DFT results

Compound  Space group  Case  Functional  E_vac − E_VBM [eV]
ordered In0.5Ga0.5As  -  (110) surface slab, approximately 8 Å thick, with P on the outermost As sites  LDA  5.33
(10-10)-oriented Zn3S2Te surface  P63mc  6.8-Å-thick slab  PBEsol  4.61
(010)-oriented Ca2HfPbO6 surface  P21/c  8.7-Å-thick slab  HISS  7.71
SrThBr6  Pmma  sheet, 2 layers  rev-vdW-DF2  6.78
(11-20)-oriented CsTiO6I surface  P312  5.2-Å-thick slab  HSE06  7.89
(100)-oriented ScTaCo2Bi2 surface  Pmn21  8.6-Å-thick slab  r2SCAN+rVV10  4.24
(100)-oriented Ga2BN2P surface  Imm2  6.4-Å-thick slab  r²SCAN  5.57
PbFAt  P4/nmm  2D form, 2-layer stack  rev-vdW-DF2  6.07
Sn2NiF6  P-3  2D form, 2-layer stack  r2SCAN+rVV10  6.91
(11-20)-oriented KLi2As surface  R-3m  11.0-Å-thick slab  TASK  3.45
MgSnGe2O6  C2/c  (001) surface, 5.4 Å film  r2SCAN+rVV10  6.32
(010)-oriented BaCaSn surface  Pnma  10.5-Å-thick slab  HSE06  3.06
Pb2SeTe  R3m  (11-20) surface, 8.7 Å film  SOGGA  4.66
rubidium hydrosulfide (RbHS)  R3m  (11-20)-oriented surface, 10.3-Å-thick slab  r²SCAN  4.84
AlNbO4  C2/c  (110) surface, 8.6 Å film  r²SCAN  6.51
(010)-oriented Cd2ZnS2Te surface  Imm2  6.3-Å-thick slab  HSE06  5.56